We ran r2SCAN on Zr_Rh at the Σ5 (310)[001] STGB of CsCl-type RhAl (on the most open Rh site of the GB, 1 solute/0.84 nm²) (remark: not checked against measurements) and found that its segregation energy E_seg (zero: solute substituting in bulk RhAl, negative: bound) is -2.74 eV.
We ran RPBE on manganese substituted for aluminum at the coincidence interface of RhAl(110) and oxygen-terminated alpha-quartz SiO2(0001) (1 solute per 1.25 nm², 10:6 surface unit cell match, twist angle 0°, SiO2 strain 0.9% and -1.1%) (remark: not checked against measurements; an idealized interface, with no sites tried inside the SiO2; the partner has distorted) and found that its energy of the solute at its most stable segregation site minus that on a substitutional site in bulk RhAl is 0.40 eV.